Calculated properties

compound  symmetry  method  calculated electronic band gap [eV]  experiment
La2Bi4O9  C2  an optimally tuned hybrid with spin-orbit coupling  2.7  -
cubic Be15FeS16  I-43m  HSE06  3.3  -
orthorhombic Sr2Al2O5  Ima2  HSE06  4.6  -
tetragonal LiCu2SbS4  I-42m  HSE06  1.2  -
wurtzite-stannite copper zinc germanium sulfide  -  HSE06  1.8  band gap = 2.1 eV (orthorhombic)
monoclinic Na15Pt8InH16F64  C2  HSE06  2.0  -
Si2Se  Cmcm  HSE06 with spin-orbit coupling  0.5  -
monoclinic Y7FeAl24O48  C2  r2SCAN  1.7  -
NiTeO4  P21/c  r2SCAN  1.0  -
tetragonal CuMg2AlSe4  I-42m  r2SCAN+rVV10  1.9  -
monoclinic Hg8Zn7SnO16  C2/m  r2SCANh  1.3  -
orthorhombic ordered Sb2Te1.5S1.5  Pmc21  HSE06  0.6  -